Formula  Space group  Case  Method  Remark  Result
AtNaO6Ra2  Fm-3m, No. 225  neutral oxygen vacancy defect (Vac_O), supercell size: 30 atoms  HSE06 hybrid DFT  -  calculated energy of the lowest unoccupied state relative to the highest occupied state 1.223 eV
Li2UBr6  P-31c  sheet, 1 layer  HISS  not the ground state; doubtful  calculated bandgap energy 4.38 eV
Lu4Co2Sn5  C2/m  -  r2SCAN meta-GGA  -  a-axis lattice constant 13.56 angstrom; b-axis lattice constant 4.309 angstrom; cell length c 10.43 angstrom; ρ 9.649 g/cm^3; mean distance to the closest neighbouring atom 2.711 angstrom; angle between the a and c axes of the conventional cell 127.1 °
cubic perovskite O3SiSr  -  sodium substitutional on strontium (Na_Sr), 1 out of 8  r2SCAN meta-GGA  -  substitution energy 4.35 eV
In4Al3P5Sb2  Cm  Ga substituting for Al (site 3 of 3), 16.7% Ga  HSE06 hybrid DFT  -  calculated largest energy gap near the Fermi level 1.177 eV; calculated energy of the lowest unoccupied state relative to the highest occupied state 1.177 eV
Cu3PS4  I-42m, No. 121  arsenic substitutional on phosphorus (As_P), 1 out of 4  r2SCAN meta-GGA  -  substitution energy 0.72 eV
CuPt2Ti (1 1 0)  P4/mmm, No. 123  9.1 Å slab  optB88-vdW  doubtful: it includes the strain energy of another functional's geometry  surface energy σ 1.57 J/m2
As2CuHo (1 0 1)  P4/nmm, No. 129  3.6 Å slab  DFT (PBEsol)  -  mean distance to the closest neighbouring atom 2.516 angstrom; z_max − z_min of the slab's atomic positions 3.177 angstrom; shortest interatomic distance 2.354 angstrom
Hf2Pd9Zr  P4/mmm, No. 123  neutral antisite zirconium on the palladium sublattice (Zr_Pd) (site 3 of 4), 24-atom cell, chemical potentials of the pure elements  SOGGA  doubtful: it includes the strain energy of another functional's geometry  energy of formation 1.85 eV
CrS4Sb3Se4  C2/m, No. 12  -  rev-vdW-DF2  -  atomic volume 23.9 Å³ per atom
CaO5V2  P2_1/m, No. 11  barium substitutional on calcium (Ba_Ca), 1 out of 4  HSE06 hybrid DFT  -  calculated energy of the lowest unoccupied state relative to the highest occupied state 3.318 eV; net μ_spin per cell 0.000 Bohr magnetons; maximum local spin moment 0.777 Bohr magnetons
Cu6Pt  R-3, No. 148  -  r2SCAN meta-GGA  -  average DOS within approximately ±0.2 eV of the Fermi level 0.295 states/eV per atom
Mg4Zr4Pd3Pt5  Cm  -  DFT (PBEsol)  -  formation enthalpy -0.84 eV per atom
CsH2N (1 1 0)  P2_1/m, No. 11  9.6 Å slab  r2SCAN meta-GGA  -  electron affinity χ 0.62 eV
BiCuHfS4  Imma, No. 74  neutral hafnium vacancy defect (Vac_Hf), 28-atom cell, chemical potentials of the pure elements  DFT (PBEsol)  doubtful  energy of formation 7.10 eV
Fe2Ni5Pd4  C2/m, No. 12  -  HSE06 hybrid DFT  doubtful: the cells may be in different spin or electronic states, so their differences needn't come from the stated change  atomic volume 13.1 Å³ per atom